Calculated properties

disilicon dinitride oxide (Si$_2$N$_2$O), primary N recoil, sinoite structure, axes c < b < a, bonded to 3 Si, 200-atom cell at 0 K, kicked along [-0.82 0.89 1], 38° from pointing at a bonded neighbour, on a line that passes 1.0 Å from the O atom 2.5 Å ahead, one trajectory after a recoil of 20.6 eV by DFT (r2SCAN) (remark: not checked against measurements) => E$_{stored}$ (relaxed defect configuration) 10.49 eV
amorphous In-Ga-O with In:Ga = 1:1, In atom (bonded to 5 O at 2.07 to 2.18 Å), defect-free, quenched sample 8 by DFT (r2SCAN) (remark: such values missed their lab check, which had only other elements; a learned potential made the glass) => C_Q (e²qQ/h) of ¹¹⁵In 137 MHz, quadrupolar asymmetry 0.80